{"compound": "RhPdZnAl", "space_group": "P4mm, No. 99", "system": "at the lattice parameters of RhPdZnGa", "method": "r2SCAN+D3(BJ)-ATM", "N(E) within ~0.2 eV of E_F [states/eV per atom]": 0.280, "mean Fermi velocity ⟨v_F⟩ [10⁵ m/s]": 6.417, "Drude plasma energy ħω_p averaged over directions [eV]": 5.464, "in-plane Drude plasma frequency [eV]": 5.853, "Drude plasma energy ħω_p along the c axis [eV]": 4.589, "direction-averaged ρλ [10⁻¹⁶ Ω m²]": 13.98}